[r2SCAN meta-GGA] Ag2Mg4Zn3 (P-3m1, #164): bulk modulus = 63 GPa
[r2SCAN meta-GGA] Sr2PdO4 (Pbam): bulk modulus = 105 GPa
[r2SCAN+rVV10] FeNiTe (P-3m1, #164): bulk modulus = 55 GPa
[r2SCAN meta-GGA] Sr2CaPd (Pnma): bulk modulus = 23 GPa
[r2SCAN meta-GGA] AlC2GeTa4 (P-6m2, #187): bulk modulus = 211 GPa
[r2SCAN meta-GGA] Ru4Sc3Si (P4/mmm, #123): bulk modulus = 173 GPa
[r2SCAN meta-GGA] BaMgAgSn2 (I-4m2): bulk modulus = 47 GPa
[r2SCAN+rVV10] SrBi2O4 (C2/m): bulk modulus = 31 GPa
[r2SCAN+rVV10] C5H8N4O4 (Cc): bulk modulus = 21 GPa
[r2SCAN meta-GGA] GaGeNb4 (P4/mcc, #124): bulk modulus = 184 GPa
[r2SCAN meta-GGA] BeSe2Zn (Cm, #8): bulk modulus = 71 GPa
[r2SCAN meta-GGA] Cu4AuIn (F-43m): bulk modulus = 134 GPa
[r2SCAN+rVV10] C6H6CoNO3P (P-1, #2): bulk modulus = 20 GPa
[r2SCAN meta-GGA] Cu2GaZn (Pmmn, #59): bulk modulus = 129 GPa
[r2SCAN meta-GGA] AlAuS2 (R-3m, #166): bulk modulus = 88 GPa
[r2SCAN meta-GGA] Hf3Rh4Y (R-3m, #166): bulk modulus = 124 GPa